DFT results

Compound & Space group & Theory & Formation enthalpy [eV per atom] \\
\hline
Sc2TaC2 & C2/c & PET-MAD-S 1.6 (machine-learned potential) & -0.8 \\